Calculations on Ruddlesden-Popper Ba₂SnO₄ with HSE06 hybrid DFT yield a 300 K lattice thermal conductivity (LTC) along a from the Peierls–Boltzmann equation using HSE06 of 5.83 W m⁻¹ K⁻¹, a lattice thermal conductivity κb at 300 K from HSE06 BTE calculations of 5.83 W m⁻¹ K⁻¹, a BTE-predicted c-direction phonon thermal conductivity κph at 300 K in HSE06 of 4.30 W m⁻¹ K⁻¹, a phonon mean-free-path at a normalised accumulated thermal conductivity of 0.5 at 300 K (Peierls–Boltzmann equation, HSE06) of 34.6 nm, a κL,avg (300 K, isotopically pure, BTE, HSE06) of 5.34 W m⁻¹ K⁻¹ and a τ_4ph⁻¹/τ_tot⁻¹ for heat-carrying phonons at T = 300 K (HSE06, Boltzmann equation) of 10.0 %.
With DFT (PBEsol), we obtain for Y2AlGe3 (Pnma) an average volume per atom of 20.4 A^3/atom.